Calculations on gaseous MgMeCl (name: chloro(methyl)magnesium) with G0W0@ωB97X-D3(BJ)//ωB97X-D3(BJ) yield an electron binding energy of occupied level 1, numbered downward from the highest with degenerate levels taken together of 10.1 eV.
Calculations on a Bi-for-Zn substitution in ordered Mg<sub>0.25</sub>Zn<sub>0.75</sub>Se (No. 215) (ordered alloy, at the chemical-potential limit that minimizes the defect formation energy, μ_Bi = 0 eV and μ_Zn = -0.99 eV referenced to the elements) with r2SCAN with HSE06 band edges + a polaron self-interaction correction (remark: not converged with the cell's size; not checked against measurements) yield a formation energy at the VBM for charge state 0 of 1.70 eV.
Calculations on As on B's site next to C on As's site in cubic BAs (F-43m) (in its lowest form at each charge) with HSE (remark: not checked against measurements) yield a lowest of the three principal elastic dipole components, charge -1, Fermi level pinned to the VBM (positive = lattice dilation) of -5.1 eV, a middle principal elastic dipole moment at charge -1, Fermi level at VBM (sign convention: positive expands the crystal) of -5.1 eV and a largest eigenvalue of the defect force-dipole tensor at charge -1, with the Fermi level at the valence band edge (positive when the defect expands the lattice) of 12.0 eV.
Calculations on the vacancy–Zr complex (V<sub>Al</sub>–Zr<sub>Al</sub>) in wurtzite aluminum nitride (charge -2, atom: N with 3 Al at 1.78 to 1.80 Å, 2.1 Å from the defect) with r²SCAN yield a ground-state Bader charge of N of -2.32 e and a shift in the QTAIM atomic charge of N from its value in the defect-free crystal of 0.08 e.
With r2SCAN+rVV10//rev-vdW-DF2, we obtain for the reaction Rh(acac)3* → Rh(CH<sub>3</sub>C(O)CHC(CH<sub>2</sub>)O)(acac)2* + H* on Rh(211) precovered with 10.1 H per nm² (1.78 nm² cell, acac: acetylacetonate) (remark: the same calculation in rev-vdW-DF2 missed its lab check on clean surfaces' barriers; any barrier to entering the layer is left out; the slab's lower magnetic state isn't used) an energy of the activated complex relative to the reactant in the gas phase of -2.25 eV.
With r²SCAN, we obtain for an In atom (bonded to 5 O; to 6 O without the defect; 3.47 Å from the defect) at interstitial H (charge -1; as H on metal; nearest metals In at 1.8 Å, In at 3.1 Å, In at 3.4 Å, In at 3.5 Å and In at 3.5 Å) in amorphous mixed oxide of indium, gallium and zinc in the atomic proportions 4:1:1 (remark: not checked against measurements; a learned potential made the glass; usually not the lowest form at this charge; without the cell's charged background, about 0.2 eV higher per unit of positive charge; with the core hole its sign may differ) an In 1s XPS binding energy shift (initial-state approximation) referenced to the mean of all In sites in the defect-free film of 0.13 eV and a change in the atom's initial-state In 1s binding energy on introducing the defect of 0.05 eV.
With HSE06 on r2SCAN geometries, we obtain for a Zn atom (bonded to 4 O; 3.88 Å from the defect) at interstitial H (charge +1; as a hydroxyl; nearest metals Ga at 2.5 Å, Zn at 2.6 Å, Zn at 2.9 Å, Zn at 2.9 Å and Zn at 3.0 Å) in amorphous Ga-Zn mixed oxide with a molar Ga-to-Zn ratio of 1:5 (remark: such values missed their lab check; a learned potential made the glass) a ⁶⁷Zn quadrupole coupling C_Q (eQV_zz/h) of -20.2 MHz.
With HISS, we obtain for H_i in a-Ga-Zn-O (Ga:Zn = 2:1) (number of atoms: 168, sample index: 8) (remark: a learned potential made the glass; not checked against measurements; corrected for the glass's own relaxation) an E<sub>CBM</sub> − ε(+1/-1) for the lowest-energy site at each q (hydride only at q = -1) of 0.24 eV.
Calculations on the sulfur vacancy with an added hydrogen atom near the interface of amorphous HfO<sub>2</sub> deposited on monolayer WS<sub>2</sub> (distance to interface 1 = 1.5 Å, in 1L-WS<sub>2</sub>) with HSE06+D3(BJ) (remark: one site in one model; not checked against measurements) yield a binding energy of H relative to a free H atom (positive if bound), charge state -2 before and after binding of 2.67 eV.
With r²SCAN, we obtain for interstitial Zr at the Frank partial of interstitial type in silicon (No. 227) (Burgers vector 1/3⟨111⟩, line along ⟨110⟩, fault plane (111), core structure: 5/7 ring, with every atom fourfold, one defect per 15.4 Å of line) a distance between Zr and its closest neighboring atom at the core, charge 0 of 2.56 angstrom, a net atomic charge of Zr at the dislocation core from Löwdin population analysis, charge state 0 of 0.38 e, a lowest-energy site to core center distance (q = 0) of 2.1 angstrom and a percentage excess in Voronoi volume, in the pristine core, at its preferred site in charge state 0 of 5.1 %.
Calculations on the dissociation of adsorbed CHCCCHCO into adsorbed CHCCCHC and O on Ir(100) with RPBE//rev-vdW-DF2 yield a barrier height from the adsorbed reactant to the transition state of 1.21 eV.
With r²SCAN, we obtain for an O atom (bonded to 1 In, 1 Ga and 1 Zn; 2.67 Å from the defect) at an O vacancy holding one H (charge +1; as H on metal; the missing O was bonded to 1 In, 2 Ga and 1 Zn; nearest metals Ga at 1.8 Å, Zn at 2.2 Å, In at 2.4 Å, Ga at 3.1 Å and Zn at 3.5 Å) in amorphous In-Ga-Zn oxide (In:Ga:Zn = 2:3:1) (remark: not checked against measurements; a learned potential made the glass; includes a lasting rearrangement of the glass; without the cell's charged background, about 0.2 eV higher per unit of positive charge; with the core hole its sign may differ) an O 1s XPS binding energy shift (initial-state approximation) referenced to the mean of all O sites in the defect-free film of 0.01 eV and a change in the atom's initial-state O 1s binding energy on introducing the defect of 0.06 eV.
With DD-r2SCAN, we obtain for a F-for-O substitution in theta-alumina (at the O site with 3 Al neighbors (average distance 1.79 Å), spin moment 0 μB in the +1 charge state and 1 μB in the 0 charge state, with the +1 charge state in a metastable structure) (remark: one charge is never the lowest (negative U)) a donor level (+1/0) above E<sub>v</sub> of 7.17 eV and a donor level (+1/0) below E<sub>c</sub> of 1.48 eV.
Calculations on an N atom (in C16H41HfN4; bonded to 2 C and Hf; N-C 1.46 to 1.47 Å, N-Hf 2.03 Å) of reacted Hf(NEt2)4 (turned into C16H41HfN4 (with H from the slab, on O)) on OH-terminated m-ZrO<sub>2</sub>(-111) (4.5 bridging OH nm⁻²) (coverage = 0.56/nm2) with PBEsol ΔSCF on r2SCAN+rVV10 geometries (remark: its lab check passed, but had no case like this; other products may be lower) yield a BE(N 1s) relative to E<sub>vac</sub> of the surface prior to adsorption (single-line experimental calibration) of 402.44 eV.
With rev-vdW-DF2, we obtain for the reaction Hf(HN(CH3)2)(N(CH3)2)2(NH2)* → Hf(N(CH3)2)2(NH2)* + HN(CH3)2* on Hf/N-terminated HfN(100) (remark: this method missed its lab check; the barrier may be far too high, as the top wasn't joined to the reactant; no saddle, as the path falls straight to the products) a peak energy of the proposed reaction pathway with respect to the adsorbed reactant of 0.78 eV.
With HISS, we obtain for N on Si's site near the interface of pseudomorphic Si0.75Ge0.25 on Si(001) (Δz = 0.3 Å into Si from interface 1, site with coordination 4 (all Si)) (remark: one site in one model; the same calculation in HSE06 missed its lab check) an effective correlation energy U_eff at charge state 0 of 0.76 eV.
With PBEsol ΔSCF on r2SCAN+rVV10 geometries, we obtain for a C atom (bonded to 3 H and In, and to Hf of the surface) of intact adsorbed InMe3 on bare monoclinic HfO2(001) (coverage 0.95 per nm²) (remark: not checked against measurements; the surface is metastable, as it has a lower form) a C 1s BE shift relative to C coordinated to 3 H and one In in trimethylindium (TMI) vapor of -0.47 eV.
With r²SCAN, we obtain for N at the coincidence boundary between Cu (111) and Mo (110) (1 solute per 1.11 nm², 10:8 surface unit cell match, twist angle 5.3°, Mo strain 0.3% and -1.7%) (remark: not checked against measurements; an idealized interface, with no sites tried inside the Mo; the conductor would break within itself first) a free-surface segregation energy from an interstitial site in bulk Cu (negative if bound) (solute on the Mo fracture surface) of -3.80 eV.
With r²SCAN, we obtain for cleavage on the (110) plane of CuAu (No. 123) (L1_0 structure, cleaved between layers 1.42 Å apart into Cu- and Au-terminated surfaces) a bonds cut per unit area of the cleavage plane of 58.8 per nm² and a constrained (uniaxial-strain) modulus M normal to the plane of 172 GPa.
With LAK on r2SCAN geometries, we obtain for an In atom (bonded to 5 O; 3.29 Å from the defect) at an O vacancy holding one H (charge +1; as H on metal; the missing O was bonded to 2 In, 1 Ga and 1 Zn; nearest metals Zn at 2.0 Å, In at 2.2 Å, In at 2.3 Å, Ga at 2.5 Å and In at 3.3 Å) in amorphous mixed oxide of indium, gallium and zinc in the atomic proportions 1:2:1 (remark: such values missed their lab check, which had only other elements; a learned potential made the glass) a ¹¹⁵In NQCC (C_Q) of -105 MHz.
With RPBE ΔSCF on r2SCAN+rVV10 geometries, we obtain for a surface Ta atom (bonded to 5 N, and to Cl and Zr of the adsorbate; 0.5 Å below the adsorbate-free surface's top heavy atom; one of 2 alike) beside intact adsorbed ZrCl4 on clean, distorted cubic TaN(100) surface (coverage = 0.65/nm2) (remark: its lab check passed, but had no case like this; the thin slab distorts; the surface is metastable, as it has a lower form; the slab is probably too thin, so it may be 0.4 eV off; its calibration, in a metal, may not carry over) a binding energy of the Ta 4f7/2 photoemission line (zero at the Fermi level, calibrated using one measured line) of 23.72 eV.
With ωB97M-V//ωB97X-D3(BJ), we obtain for the gas-phase ligand exchange MoCp2Cl2 + AlCl3 → MoCpCl3 + AlCpCl2 an Eckart tunnelling correction κ (triplet path, highest transition state, 100 °C) of 1, an Eckart tunnelling correction κ (triplet path, highest transition state, 200 °C) of 1, an Eckart tunnelling correction κ (triplet path, highest transition state, 300 °C) of 1 and an Eckart tunnelling correction κ (triplet path, highest transition state, 400 °C) of 1.
With r2SCAN+rVV10, we obtain for wurtzite GaN with Mg on 8.33% of the cation sites and Ge on 8.33% of the cation sites (stress-free, one quasi-random Ga40Mg4Ge4N48 cell, uniform polarization reversal through the layered hexagonal structure) (remark: not checked against measurements) a polarisation switching barrier of 434.2 meV per formula unit, a reaction energy of polarization switching, E<sub>final</sub> − E<sub>initial</sub>, without dopant rearrangement of 1.9 meV per formula unit and a ferroelectric polarization P<sub>s</sub> along c, half of the total reversal 2P_s of 133.4 μC/cm².
Calculations on N in place of O at the head-to-tail 90° domain wall on (101) in tetragonal PbTiO3 (charge -1, defect at (0, 0.5, 0.5) of the non-polar parent's cell, one defect per 89 Å² of wall) with r2SCAN on r2SCAN+rVV10 geometries (remark: not checked against measurements; a lower bound) yield a barrier to domain-wall motion in the defect-free reference, same wall area of 0.047 eV.